When V interstitial at the interstitial-type Frank partial dislocation in Si (space group Fd-3m, cubic) (Burgers vector 1/3⟨111⟩, line along ⟨110⟩, fault plane (111), core structure: 5/7 ring, with every atom fourfold, one defect per 15.4 Å of line) is calculated with r²SCAN, the shortest interatomic distance to V at the core in charge state 0 is 2.44 Å, the Löwdin Q(V), core site, charge state 0 is 0.64 e, the local magnetic moment of V at the dislocation core, charge state 0 (Hirshfeld partitioning) is 2.24 μ_B, the core-centre distance of the minimum-energy site, charge 0 is 1.8 Å and the percentage excess in Voronoi volume, in the pristine core, at its preferred site in charge state 0 is 1.2 %.